Computed values

According to r2SCAN meta-GGA, the C_N defect in Nb2ZrN3 in R32 (C doping level: 16.7%) has a D(E) averaged from about 0.4 eV below to about 0.4 eV above EF of 0.365 states/eV per atom.
According to HSE06 hybrid DFT, the neutral Ga_Pd defect in GaPdRhMg in F-43m (32-site supercell) has a D(E) averaged from about 0.4 eV below to about 0.4 eV above EF of 0.355 states/eV per atom.
At the DFT (PBEsol) level, the neutral Ta_Hf defect in Ta2Hf2C3 in P-1 (35-site supercell) (remark: doubtful: it relaxed to a cell whose proportions differ from the given one's by over 8%) shows a D(E) averaged from about 0.4 eV below to about 0.4 eV above EF of 0.295 states/eV per atom.
At the optB86b-vdW level, the Pb_Mg defect in Pt2WMg in P4/mmm (substituted fraction x = 1/8) shows a D(E) averaged from about 0.4 eV below to about 0.4 eV above EF of 0.532 states/eV per atom.
According to r2SCAN meta-GGA, the neutral Va_Pt defect (next to 2 Au and 10 Pt) in AuPt8 in I4/mmm (27-site supercell) has a D(E) averaged from about 0.4 eV below to about 0.4 eV above EF of 1.348 states/eV per atom.
According to DFT (PBEsol), the neutral Va_Co defect (site 1 of 4) in Co8Nb3Ta in P3m1 (36-site supercell) has a D(E) averaged from about 0.4 eV below to about 0.4 eV above EF of 1.457 states/eV per atom, a near-EF spin polarization of -8.40 %, a net spin magnetization integrated over the cell of 7.738 μB and a maximum site-projected spin moment of 0.808 μB.
According to DFT (PBEsol), the Y_V defect in Pd3V in Pm-3m (substituted fraction x = 1/8) has a D(E) averaged from about 0.4 eV below to about 0.4 eV above EF of 0.903 states/eV per atom, a near-EF spin polarization of 67.96 %, a net spin magnetization integrated over the cell of 7.372 μB and a maximum site-projected spin moment of 1.373 μB.
At the HSE06 hybrid DFT level, Ni5Pt6Fe in Cmmm shows a D(E) averaged from about 0.4 eV below to about 0.4 eV above EF of 0.288 states/eV per atom, a near-EF spin polarization of -24.54 % and a maximum site-projected spin moment of 3.691 μB.
At the HSE06 hybrid DFT level, Sn2Ge3 in C2/m (remark: doubtful: the average over energy may be far from the value at the Fermi level itself, and can even change the other way) shows a D(E) averaged from about 0.4 eV below to about 0.4 eV above EF of 0.043 states/eV per atom.
According to HSE06 hybrid DFT, the neutral Va_Te defect (site 2 of 2) in Y6Si2SbTe3 in P-1 (36-site supercell) has a D(E) averaged from about 0.4 eV below to about 0.4 eV above EF of 0.260 states/eV per atom.
At the GAM level, the neutral H_i defect in Mo2Si3C5 in Cm (30-site supercell) (remark: doubtful: the average over energy may be far from the value at the Fermi level itself, and can even change the other way) shows a D(E) averaged from about 0.4 eV below to about 0.4 eV above EF of 0.337 states/eV per atom.
At the DFT-LDA level, Fe26Al in Fm-3m shows a D(E) averaged from about 0.4 eV below to about 0.4 eV above EF of 1.707 states/eV per atom, a near-EF spin polarization of -14.69 % and a maximum site-projected spin moment of 2.358 μB.